Calculated properties

Calculations on eitelite Na2Mg(CO3)2 with DD-RSH-CAM yield a computed E_g of 10.03 eV.
With an optimally tuned hybrid with spin-orbit coupling, we obtain for MgZn3Se4 (space group Pmn21) a computed E_g of 3.29 eV.
With HSE, we obtain for tetragonal CsAuBr3 perovskite a computed E_g of 1.05 eV. Measurements on it find an optical gap of 1.6 eV (distorted perovskite, optical reflectivity).
Calculations on Y3Np2Au2In4 (space group Pbam) with r²SCAN yield a computed E_g of 0.00 eV.